Computed values

HSE06 run on Rb2PbCl4 [Pbam] finished: calculated direct band gap = 4.68 eV, calculated band gap in the presence of spin-orbit coupling = 3.71 eV, calculated minimum direct band gap with spin-orbit coupling = 4.10 eV
HSE06 run on CeAmZr2O7 [Imma] finished: calculated direct band gap = 2.49 eV
HSE06 run on EuAt2·2H2O [C2/c] finished: calculated direct band gap = 2.87 eV
HSE06 run on NaAuF5 [P-1] finished: calculated direct band gap = 3.66 eV, calculated band gap in the presence of spin-orbit coupling = 3.42 eV, calculated minimum direct band gap with spin-orbit coupling = 3.48 eV